DFT results

formula  symmetry  case  theory  result
MoSeTe  R3m  +4.5% shear strain between [1-100] and [11-20]  PBE+D3(BJ)  E_strain 8.393 meV/atom; shear stress 2.722 GPa
A-type La2O3  -  -1.5% uniaxial strain parallel to [1-100]  PBEsol  E_strain 1.125 meV/atom; applied uniaxial stress (σ > 0 for tension) -1.515 GPa
Sr2HfTiO6  Fm-3m  +2.4% biaxial strain in the (111) plane  MACE-MPA-0 (machine-learned potential)  E_strain 14.61 meV/atom; average in-plane normal stress (+ tensile, − compressive) 7.268 GPa
In3NAs2  Imm2  +3% biaxial strain in the (001) plane  WC  E_strain 9.948 meV/atom; average in-plane normal stress (+ tensile, − compressive) 2.191 GPa
Li8SiGeO8  Amm2  -0.8% uniaxial strain along [010]  PET-OMAD-S (machine-learned potential)  E_strain 0.277 meV/atom; applied uniaxial stress (σ > 0 for tension) -1.171 GPa
Ba2TaSnO6  P4/mmm, #123  (100) in-plane biaxial strain of +1.2%  PET-OMat-S (machine-learned potential)  E_strain 3.072 meV/atom; average in-plane normal stress (+ tensile, − compressive) 2.670 GPa
Hf2TiN3  C2/m, #12  +3.6% strain along [001], no Poisson relaxation  PET-OMAD-S (machine-learned potential)  E_strain 17.72 meV/atom; applied uniaxial stress (σ > 0 for tension) 13.99 GPa
AlGa3Sb4  P-43m  -3.6% biaxial strain in the (110) plane  PBE  E_strain 25.48 meV/atom; average in-plane normal stress (+ tensile, − compressive) -3.720 GPa
ordered Zr0.5Ti0.5O2  Pmn21, #31  +1% uniaxial strain parallel to [100]  rigid-ion Morse (force field)  E_strain 1.271 meV/atom; applied uniaxial stress (σ > 0 for tension) 2.098 GPa
V3Pb  P63/mmc, #194  under biaxial strain of +1% in the (0001) plane, other dimensions fixed  PET-OMat-S (machine-learned potential)  E_strain 2.133 meV/atom; average in-plane normal stress (+ tensile, − compressive) 2.011 GPa
SnHfSiO6  P2, #3  (001) in-plane biaxial strain of -2%  PBEsol  E_strain 3.649 meV/atom; average in-plane normal stress (+ tensile, − compressive) -1.452 GPa
SnSe2  -  2D sheet, in-plane strain: +1%, biaxial  PBE  E_strain 1.884 meV/atom; mean in-plane 2D stress (positive = tensile) 0.699 N/m
YInN2  C2/m, #12  +2% uniaxial strain parallel to [100]  PBEsol  E_strain 4.230 meV/atom; applied uniaxial stress (σ > 0 for tension) 5.071 GPa
TaWTi6C8  P2/m  -2.25% uniaxial strain along [010]  MACE-MPA-0 (machine-learned potential)  E_strain 8.205 meV/atom; applied uniaxial stress (σ > 0 for tension) -11.46 GPa
Bi3SbTe6  Cm, #8  (100) in-plane biaxial strain of -1%  GFN1-xTB (tight binding)  E_strain 1.136 meV/atom; average in-plane normal stress (+ tensile, − compressive) -0.602 GPa
alpha-AlPO4  -  -1.5% uniaxial strain parallel to [11-20]  PET-OMat-S (machine-learned potential)  E_strain 0.644 meV/atom; applied uniaxial stress (σ > 0 for tension) -0.983 GPa